Calculated properties

Task: estimate the r2SCAN meta-GGA result for Mn2Fe4Al2C (space group P4/mmm).
Answer: plasma frequency 4.06 eV, rms Fermi velocity 3.26 ×10⁵ m/s, resistivity times mean free path 12.0 ×10⁻¹⁶ Ω m², lowest plasma frequency 3.44 eV, highest plasma frequency 4.33 eV and resistivity times mean free path along best axis 11.1 ×10⁻¹⁶ Ω m²

Q: What does r2SCAN meta-GGA give for rhombohedral AlCu2Y (space group R-3m, no. 166)?
A: The plasma frequency is 5.13 eV, the rms Fermi velocity is 7.03 ×10⁵ m/s, the resistivity times mean free path is 13.7 ×10⁻¹⁶ Ω m², the lowest plasma frequency is 3.72 eV, the highest plasma frequency is 5.71 eV and the resistivity times mean free path along best axis is 11.4 ×10⁻¹⁶ Ω m².